tetragonal WNiP [P4/nmm] by r²SCAN -> formation enthalpy -0.3 eV per atom
monoclinic Gd$_2$ZnS$_4$ [Pc] by PBE -> formation enthalpy -1.7 eV per atom
monoclinic ordered Hf$_{0.25}$Ti$_{0.75}$Ni [Pm] by r²SCAN -> formation enthalpy -0.4 eV per atom
hexagonal Cs$_3$Fe$_2$Cl$_9$ [P6$_3$/mmc] by r2SCAN+rVV10 -> formation enthalpy -1.8 eV per atom
tetragonal ordered Na$_{0.5}$Li$_{0.5}$Cl [P-4n2] by r2SCAN+rVV10 -> formation enthalpy -2.1 eV per atom
monoclinic BSO$_4$F [Cc] by r²SCAN -> formation enthalpy -1.9 eV per atom
Rh2Ir3Si3 [P-3m1], no spin by PBE -> formation enthalpy -0.6 eV per atom
Ra2FeMoO6 [P6_3mc] by r²SCAN -> formation enthalpy -2.5 eV per atom
rhombohedral Ag$_3$PS$_3$ [R3m] by r2SCAN+D4 -> formation enthalpy -0.1 eV per atom
tetragonal CrNi$_4$Cu$_2$Al [I4/mmm] by PBE -> formation enthalpy -0.1 eV per atom
RbNaMgO2 [C2/c] by r²SCAN -> formation enthalpy -1.9 eV per atom
orthorhombic TlCuZrS$_3$ [Cmcm] by r2SCAN+rVV10 -> formation enthalpy -1.2 eV per atom
L12 Fe$_3$Ga by r²SCAN -> formation enthalpy -0.1 eV per atom
rhombohedral NiGe(BO$_3$)$_2$ [R-3] by r2SCAN+U -> formation enthalpy -2.2 eV per atom
YPdGa2 [Cmcm] by r²SCAN -> formation enthalpy -0.9 eV per atom
orthorhombic MnCr$_2$I$_6$ [Pnnm] by r2SCAN+U+rVV10 -> formation enthalpy -0.6 eV per atom
orthorhombic CaYb$_2$Mg$_3$Si$_3$ [Amm2] by r²SCAN -> formation enthalpy -0.5 eV per atom
monoclinic Cd$_2$Cr$_2$O$_5$ [C2/m] by r2SCAN+U -> formation enthalpy -1.8 eV per atom
monoclinic Ba$_4$Fe$_3$TiO$_{12}$ [Cm] by r²SCAN -> formation enthalpy -2.5 eV per atom
(AsCl4)(AsF6) [P4/n] by r2SCAN+D4 -> formation enthalpy -1.7 eV per atom
orthorhombic SnCl$_2$ [Amm2] by r2SCAN+rVV10 -> formation enthalpy -1.2 eV per atom; vs experiment: SnCl2 (Pnma): formation enthalpy -325.1 kJ/mol, or -1.123 eV/atom (298 K)
Ta2Os5CuB2 [P4/mbm] by PBE -> formation enthalpy -0.2 eV per atom
monoclinic PdTa$_2$S$_6$ [C2/m] by r²SCAN -> formation enthalpy -1.0 eV per atom
orthorhombic YRhSi [Pnma] by r²SCAN -> formation enthalpy -1.1 eV per atom
Th3Bi4 [I-43d] by r2SCAN+rVV10 -> formation enthalpy -0.8 eV per atom
tetragonal Cs$_9$Mn$_5$F$_{24}$ [I4/mmm] by r2SCAN+U -> formation enthalpy -3.0 eV per atom
hexagonal CrTa$_3$O$_6$ [P6$_3$22] by PBE -> formation enthalpy -2.2 eV per atom
cubic SrCeF$_6$ [Fm-3m] by r²SCAN -> formation enthalpy -4.0 eV per atom
alpha-NaFeO2-type KBiSe$_2$ by r2SCAN+rVV10 -> formation enthalpy -0.9 eV per atom
Cr3Si11O16Se9 [R-3m] by r2SCAN+rVV10 -> formation enthalpy -2.1 eV per atom
hexagonal YCo$_2$ [P6/mmm] by r²SCAN -> formation enthalpy -0.1 eV per atom
ilmenite-type KSbO$_3$ by HSE06 -> formation enthalpy -1.6 eV per atom